- VNiSi (P63/mmc): HSE06 hybrid DFT formation enthalpy -0.5 eV per atom
- SrMgZrVO6 (F-43m): DFT-LDA magnetic moment per atom 0.1 μB/atom
- KIn3I4 (Cmmm): DFT (PBEsol) theoretical density 4.565 g cm⁻³, mean nearest-neighbour distance 3.425 Å, a-axis length 9.720 Å, b 13.74 Å, c lattice constant 4.854 Å, average distance from the In site to its 6 nearest neighbors 3.428 Å
- GeTeF6 (R-3), external pressure of 15 GPa: optB86b-vdW harmonic average of the effective mass of holes over crystal directions 0.623 m0
- MnRuBr6 (C2/m): mBEEF average DOS within approximately ±0.2 eV of the Fermi level 0.340 states/eV per atom, near-EF spin polarization -1.14 %, largest on-site spin moment 4.452 μB
- Ruddlesden-Popper barium orthostannate (I4/mmm), external pressure of 3 GPa: B3LYP calculated Eg 4.9 eV
- MnCo7 (Im-3m): PET-OMat-S (machine-learned potential) (remark: without LO-TO splitting) maximum zone-center phonon frequency (no LO-TO splitting) 295 cm^-1
- ordered CaTe0.75S0.25 (Pm-3m): optB88-vdW V/N 30 Å3/atom
- PuPt2 (Fd-3m): DFT-LDA frequency of the lowest Γ-point optical mode (negative values denote imaginary frequencies) 51.84 cm^-1
- Ti2InN (R3m), -3% isotropic strain within the (11-20) plane: PET-OMAD-S (machine-learned potential) V/N 13 Å3/atom
- Ta6FeP2 (P-62m), +2.25% shear, axes [1-100] and [11-20]: r2SCAN meta-GGA mean nearest-neighbour distance 2.550 Å, distance from iron to the closest atom in its first coordination shell 2.425 Å, longest center-to-vertex distance in the Fe coordination polyhedron 2.446 Å
- Ag3Cd2AsO6 (C2/m), +3.6% shear, axes [010] and [100]: r2SCAN meta-GGA E_strain 2.254 meV atom⁻¹, tangential stress 1.432 GPa